Computed values

Crystal & Symmetry & Theory & Volume V from ML-potential-only geometry optimization [Å³ per atom] & Formation energy E_f from a purely MLIP-based relaxation [eV per atom] & Energy above hull after MLIP-only relaxation [meV per atom] \\
\hline
Tl₅Rb₃ & P2/c & a learned potential, which relaxed it where DFT didn't & 42.50 & -0.087 & 56 \\
Ti2Ge2SbTe & P4mm & a learned potential, which relaxed it where DFT didn't & 18.78 & -0.528 & 6 \\
In₆CaN & P4/nmm & a learned potential, which relaxed it where DFT didn't & 22.88 & -0.202 & 48 \\
Nb₄N₃ & P3̄m1 & a learned potential, which relaxed it where DFT didn't & 11.87 & -1.027 & 140 \\
K2TlAgF6 & R3 & the learned potential PET-MAD, at its own relaxed structure and not DFT's & 18.22 & -2.282 & 49 \\
ScBC & Immm & a learned potential, which relaxed it where DFT didn't & 8.87 & -0.590 & 98 \\
Ca2Y5As5 & R3m & a learned potential, which relaxed it where DFT didn't & 27.75 & -1.414 & 66 \\
Pm₂Ge₃Te₅Br₂ & Imm2 & a learned potential, which relaxed it where DFT didn't & 31.22 & -0.884 & 101 \\